- polar orthorhombic (Pca21) Hf0.5Zr0.5O2 with Al on 12.5% of the cation sites, Ce on 6.25% of the cation sites and compensating vacancies on 3.12% of the O sites, stress-free, one quasi-random Hf13Zr13Al4Ce2O62 cell, single domain, axis 1 the long one and 3 along the polarization as counted from fluorite: r2SCAN meta-GGA (remark: not checked against measurements; the polar phase is strongly distorted) thin-film piezoelectric coefficient d33,f along c, substrate-clamped -6.02 pm/V
- polar orthorhombic (Pca21) ZrO₂ with Sr on 3.12% of the cation sites and compensating vacancies on 1.56% of the O sites, (001) thin film under -3% epitaxial strain, equal biaxial, one Zr₃₁SrO₆₃ SQS supercell, single-domain, Cartesian 1 along the longest lattice vector of the polar cell, 3 along +P with fluorite as the zero of polarization: DFT (PBEsol) (remark: not checked against measurements; functionals disagree widely) d33,f along the film normal -1.67 pm/V